## Pt3SeTe5(10-10) slab [P31m], film 6.0 angstroms in thickness
DFT-PBEsol results
specific surface energy: 0.9 J m-2

## CuNi8(110) slab [I4/mmm], film 20.8 angstroms in thickness
SOGGA results
net spin moment: 0.5 μB per atom

## TiNiAl2 [P3m1], (11-20) surface, 7.0 Å film
vdW-DF-cx results
theoretical band gap: 0.0 eV

## ordered W0.25Mo0.75Se2 [Imm2], neutral antisite W on the Mo sublattice (site 2 of 2), 24-atom supercell
DFT (r2SCAN) results
theoretical maximum gap around the Fermi energy: 1.036 eV
theoretical HOMO-LUMO energy gap ΔE_HL: 1.036 eV